When ordered NbS1.5Se0.5 [P3m1, trigonal] is calculated with DFT-PBE, the density of states within about 0.2 eV of the Fermi level is 0.882 states/eV per atom.